Calculated properties

We ran r2SCAN on monoclinic Zn2Mg2SSe3 (space group Cm) and found that its average electron effective mass is 0.17 mₑ.
When orthorhombic BiAu4In2Sb (space group Amm2) (1 + 1 superlattice) is calculated with WC (remark: doubtful: it includes the strain energy of another functional's geometry), the formation energy from the elements is -0.14 eV per atom.
We ran PET-OMat-S (machine-learned potential) on tetragonal Ni4Co3Mo (space group I4/mmm) and found that its formation energy from the elements is 0.00 eV per atom.
When BeAl2Te4 (space group I-4) is calculated with PET-OMat-S+D3(BJ) (machine-learned potential), the second-order elastic constant C44 is 34.30 GPa, the νH is 0.232, the polycrystalline P-wave velocity is 3.915 km/s, the vt (polycrystal) is 2.312 km/s and the elastic Debye temperature θD is 251.4 K.
When rhombohedral Ga2ZnCuZr2Hf2 (space group R-3m) (2 + 2 superlattice) is calculated with PBEsol, the DOS near EF (about ±0.4 eV) is 0.662 states/eV per atom.
When cubic TlNb3 (space group Pm-3n) is calculated with HSE06, the DOS near EF (about ±0.4 eV) is 0.974 states/eV per atom.
We ran r2SCAN on orthorhombic CuNb5 (space group Cmmm) and found that its V/N is 17.0 Å³/atom.
We ran r²SCAN+D3(BJ) on tetragonal Ta2S (space group P4/nmm) and found that its formation energy from the elements is -0.74 eV per atom.
We ran LDA on hexagonal InCu6Ag (space group P-6m2) (remark: doubtful: it includes the strain energy of another functional's geometry) and found that its formation energy from the elements is 0.04 eV per atom.
When KNaCu2Te2 (space group P-3m1) is calculated with r2SCAN, the bulk modulus B0 is 35 GPa.
When Sc3C (space group R-3m) is calculated with r2SCAN, the DOS near EF (about ±0.4 eV) is 1.079 states/eV per atom.
We ran PBEsol on tetragonal InTlHf2Sc4 (space group P4/mmm) (1 + 1 superlattice) and found that its calculated band gap is 0.00 eV.
We ran LDA on Sc4Co3Ga (space group P4/mmm) (remark: doubtful: it includes the strain energy of another functional's geometry) and found that its formation energy from the elements is -0.49 eV per atom.
When orthorhombic Pb2CaTe3 (space group Immm) is calculated with r2SCAN, the formation energy from the elements is -0.97 eV per atom.
We ran SCAN on B2 AlPt (space group Pm-3m) and found that its V/N is 14.0 Å³/atom.
When orthorhombic Co3Fe3Pd2Pt2 (space group Pmm2) (1 + 1 superlattice) is calculated with PBEsol, the mean nearest-neighbour (NN) distance of iron for a coordination number of 11 is 2.558 Å.